{"compound": "tetragonal Ta3W", "space_group": "P4/mmm", "method": "r2SCAN", "ħω_p (intraband, unscreened) [eV]": 8.17, "smallest principal Drude plasma energy ħω_p [eV]": 8.05, "first (lowest) plasmon energy [eV]": 23.42, "Q_LSP (−ε′/ε″) at 633 nm": 0.04, "solar absorptance of an opaque sample [%]": 34, "daylight transmittance of a 10 nm film [%]": 31}